DFT results

1. Ti2TaAl3(110) surface (space group Pmmm), 6.9 Å thin film: MACE-MPA-0 (machine-learned potential) γ_surf 1.7 J m-2